[r2SCAN+rVV10] Na2AgPbCl8 (space group P-1): electron effective mass = 29.00 electron masses
[HSE06] C12H18BrN4O3Re (space group P-1): calculated least direct gap = 4.86 eV, calculated band gap with spin-orbit coupling = 4.75 eV, calculated least direct gap with spin-orbit coupling = 4.76 eV
[r2SCAN+rVV10] C11H19NO (space group P-1): electrons per atom (filled shells, C 2p) = 2.9, band centre from the valence band top (filled shells, C 2p) = -5.01 eV, electrons per atom (filled shells, H 1s) = 0.6, band centre from the valence band top (filled shells, H 1s) = -5.12 eV, electrons per atom (filled shells, O 2p) = 4.7, band centre from the valence band top (filled shells, O 2p) = -3.04 eV
[r2SCAN] Sc2Pd6B (scandium palladium boride) (space group P4/mmm): wavelength (dip in reflectance) = 390 nm, reflectance (dip in reflectance) = 43 %